DFT results

## gold iridium telluride Au2Ir2Te5 (#164), without spin polarization
r2SCAN+rVV10 results
theoretical band gap: 0.00 eV

## CuNiHfO4 (P-1)
r2SCAN+U results
theoretical band gap: 0.69 eV

## tribarium diantimonide (#62)
r2SCAN+rVV10 results
theoretical band gap: 0.82 eV

## zinc cobalt oxide ZnCoO2 (#31)
r2SCAN+U results
theoretical band gap: 1.16 eV